amorphous SiO2 film surface with an areal OH density of 4.1/nm², reaction O-[C4H12NSi]* + HfCp2Cl2 → O-Hf(C5H5)2Cl* + [C4H12NSi]Cl (HfCp2Cl2 = dichlorobis(cyclopentadienyl)hafnium) at a full inhibitor layer of bis(dimethylamino)dimethylsilane (bound by SiMe2(NMe2)2 + H* → SiC4H12N* + C2H7N; 2.1 per nm²), less one molecule per cell,, 1.45 nm² supercell by ωB97M-V//r²SCAN+rVV10 (remark: not checked against measurements; a spectator ligand has slipped on or left its metal; one patch of a glass that a learned potential made; the reference layer relaxed to a lower form; the slab has a lower form) → transition-state level, with the zero of energy at the separated reactants 2.06 eV, activation energy E_a referenced to the adsorbed state 3.04 eV
amorphous HfO2 film surface with an areal OH density of 6.7/nm², reaction [C6H13S]* + Hf(NMe2)4 → NMe2* + [C6H13S]Hf(NMe2)3 (Hf(NMe2)4 = tetrakis(dimethylamido)hafnium) at a full inhibitor layer of hexanethiol (bound by HexSH + OH* → C6H13S* + H2O; 4.2 per nm²), 1.19 nm² supercell by HSE06-D3(BJ)//r²SCAN+rVV10 (remark: not checked against measurements; from a constrained structure, not a true saddle; one patch of a glass that a learned potential made; the constraint may raise the top; the products lie above the transition state) → transition-state level, with the zero of energy at the separated reactants 1.39 eV
OH-terminated a-WO3 (4.1 OH/nm²) as a model for tungsten native oxide, reaction O-H* + HfCl4 → O-HfCl3* + HCl at a full inhibitor layer of acetic acid (bound by AcOH + OH* → C2H3O2* + H2O; 3.4 per nm²), 1.46 nm² supercell by optB88-vdW//r²SCAN+rVV10 (remark: not checked against measurements; from a constrained structure, not a true saddle; one patch of a glass that a learned potential made) → transition-state level, with the zero of energy at the separated reactants 0.24 eV, activation energy E_a referenced to the adsorbed state 1.67 eV, ΔE_TS, inhibited minus uninhibited surface, each at its best site 1.03 eV
pristine Cu(111), reaction [C5H4N]* + HfCp(NMe2)3 → NMe2* + [C5H4N]Hf(C5H5)(NMe2)2* (HfCp(NMe2)3 = (cyclopentadienyl)tris(dimethylamido)hafnium) at a full inhibitor layer of pyridine (bound by pyridine → C5H4N* + ½ H2; 4.7 per nm²), 1.48 nm² supercell by rev-vdW-DF2//r²SCAN+rVV10 (remark: not checked against measurements; from a constrained structure, not a true saddle) → transition-state level, with the zero of energy at the separated reactants 5.14 eV, activation energy E_a referenced to the adsorbed state 5.69 eV
hydroxylated m-ZrO2(-111), bridging OH coverage 4.5 nm⁻², reaction O-H* + Ru(EtCp)2 → O-Ru(EtCp)* + EtCpH (Ru(EtCp)2 = bis(ethylcyclopentadienyl)ruthenium) at a full inhibitor layer of butanethiol (bound by BuSH + OH* → C4H9S* + H2O; 3.0 per nm²), 1.33 nm² supercell by optB88-vdW//r²SCAN+rVV10 (remark: not checked against measurements; from a constrained structure, not a true saddle) → transition-state level, with the zero of energy at the separated reactants 2.45 eV, activation energy E_a referenced to the adsorbed state 3.56 eV, ΔE_TS, inhibited minus uninhibited surface, each at its best site 1.92 eV
pristine W(110), reaction Hf(NEtMe)4 → C12H31HfN4* + H* (by C-H scission; Hf(NEtMe)4 = tetrakis(ethylmethylamido)hafnium) at a full inhibitor layer of butanal (bound by butanal → C4H7O* + ½ H2; 4.0 per nm²), 1.48 nm² supercell by rev-vdW-DF2//r²SCAN+rVV10 (remark: not checked against measurements; an unconfirmed saddle) → transition-state level, with the zero of energy at the separated reactants 1.53 eV, activation energy E_a referenced to the adsorbed state 2.11 eV, ΔE_TS, inhibited minus uninhibited surface, each at its best site 4.35 eV
amorphous Al2O3 film surface with an areal OH density of 7.2/nm², reaction [C2H3O2]* + Ru(tmm)(CO)3 → [C2H3O2]Ru(tmm)(CO)2* + CO (Ru(tmm)(CO)3 = tricarbonyl(trimethylenemethane)ruthenium) at a full inhibitor layer of acetic acid (bound by AcOH + OH* → C2H3O2* + H2O; 5.4 per nm²), 1.11 nm² supercell by rev-vdW-DF2//r²SCAN+rVV10 (remark: not checked against measurements; an unconfirmed saddle; one patch of a glass that a learned potential made; the reference layer relaxed to a lower form; the slab has a lower form) → transition-state level, with the zero of energy at the separated reactants 1.34 eV, activation energy E_a referenced to the adsorbed state 1.77 eV
pristine Ru(0001), reaction HfCl4 → HfCl3* + Cl* at a full inhibitor layer of HCOOH (bound by HCOOH → CHO2* + ½ H2; 7.6 per nm²), 1.57 nm² supercell by optB88-vdW//r²SCAN+rVV10 (remark: not checked against measurements; from a constrained structure, not a true saddle; the inhibitors move aside, over an unknown barrier) → transition-state level, with the zero of energy at the separated reactants 0.27 eV, activation energy E_a referenced to the adsorbed state 1.13 eV, ΔE_TS, inhibited minus uninhibited surface, each at its best site 2.52 eV